First-principles data

InSb$_{2}$Se$_{4}$Br [C2/m, no. 12] / a calculation of effective masses (r2SCAN on HSE06+D3's structure, without spin-orbit coupling) / mean hole effective mass m$_{h}$*: 0.61 m0 / electron effective mass for density of states calculations: 0.51 m0 / electron effective mass in the lightest direction: 0.17 m0 / largest principal value of the conduction-band effective mass tensor: 0.70 m0 / CB to CB+1 separation ΔE at the CBM k-point: 0.43 eV / hole DOS mass: 1.04 m0